Calculated properties

Within r2SCAN+rVV10, trimethylgallium (TMG) on pristine NiO(100) (coverage 0.73 per nm², intact) (remark: no Hubbard U) is found to have a shortest bond from adsorbate Ga to surface Ni of 2.69 Å, a shortest bond from adsorbate C to surface Ni of 2.40 Å, a shortest bond from adsorbate Ga to surface O of 2.02 Å, a largest change in Ga-C bond length on adsorption of 0.079 Å and a largest change in C-H bond length on adsorption of 0.013 Å.